Calculated properties

LDA run on NbNiSn (P63/mmc) (remark: doubtful: it includes the strain energy of another functional's geometry) finished: E_form = -0.23 eV/atom
SevenNet-l3i5 (machine-learned potential) run on Ti3MoCN3 (Pmm2) finished: E_form = -1.22 eV/atom
MACE-MPA-0 (machine-learned potential) run on AgSrO₂ (Cmmm, #65) finished: E_form = -1.57 eV/atom
r²SCAN run on AlGa₃N₃P (P3m1, #156) finished: E_form = -0.51 eV/atom